{"compound": "tetragonal Pd12VNb2", "space_group": "I4/m", "method": "GGA-PBEsol", "ΔH_f [eV per atom]": -0.3}